Calculated properties

## I4_1/amd YSi2(001)/Fd-3m LiGa(100) interface
r2SCAN+rVV10 results
ideal work of separation: 1.68 J/m²
shortest interatomic distance across the interface: 2.39 Å
contact potential V_c: 0.78 eV

## Pt in place of W at the interface of WSi2(110) on Si(111), 0.49×10¹⁴ per cm²
r2SCAN meta-GGA results
remark: another sort of site lies lower; the contact is strongly strained; an idealized interface; this method failed its lab check
E(solute at interface) − E(solute in bulk WSi2): -1.58 eV